Computed values

At the r²SCAN level, the (023) face of VCr2C (space group Cmcm, no. 63) (spin polarisation off) shows a work function of 4.64 eV.

At the r²SCAN level, NiBTe3 (space group P-1) shows a magnetic moment of 0.00 μB/atom.